According to PET-MAD-S 1.6+D3(BJ) (machine-learned potential), ordered PbZr₀.₅Ti₀.₅O₃ [P4mm, No. 99] has a cell volume per atom of 14 Å3/atom. According to PET-MAD-S 1.6 (machine-learned potential), WZ AsIn has an isotropic aggregate VS of 2.201 km/s and a θD^el of 239.7 K. Measurements on AsIn (F-43m) find a transverse speed of sound of 2.35 km/s. Measurements on AsIn (sphalerite, F-43m) find a Debye temperature of 262 K (0 K). At the SevenNet-l3i5 (machine-learned potential) level, ordered Ba₀.₅Ca₀.₅WS₃ [P4/mmm, No. 123] shows a G_Hill of 23.80 GPa, a Hill-averaged Young's modulus of 65.95 GPa, a C11 of 160.0 GPa, a C12 of 80.53 GPa, a C13 of 66.77 GPa and a C33 of 124.7 GPa. At the PBE+D3 level, C₂GePb [P4̄m2, No. 115] shows a lowest optical-branch frequency at the BZ center (negative for an imaginary mode) of 140.4 cm⁻¹. According to PBEsol, HfMoN₂ [P6̄m2, No. 187] (ε_biax = +1% in the (0001) plane) has a lowest optical-branch frequency at the BZ center (negative for an imaginary mode) of 79.94 cm⁻¹. According to PBEsol, Fe2AsBr [P-6m2] has an electronic density of states near the Fermi level (within about 0.2 eV) of 1.022 states/eV per atom, a ⟨vF⟩ of 2.160 10⁵ m/s, a spin polarization near the Fermi level of -38.04 % and a maximum site-projected spin moment of 1.943 Bohr magnetons. At the r2SCAN+D3(BJ) level, Ca₂F₆Sr [I4/mmm, No. 139] shows a low-frequency dielectric constant of 7. At the PBEsol level, MnNi₂Zn [Pmmm, No. 47] shows a ΔHf of -0.2 eV/atom.